Ga2Al3 (space group C2/m), Sn substituting for Ga, 1 in 16 | r2SCAN | electronic density of states near the Fermi level (within about 0.4 eV) 0.355 states/eV per atom
NiZnTe2 (space group P-3m1, No. 164) | PBEsol | electronic density of states near the Fermi level (within about 0.2 eV) 0.579 states/eV per atom | mean magnitude of the group velocity on the Fermi surface 6.143 10⁵ m/s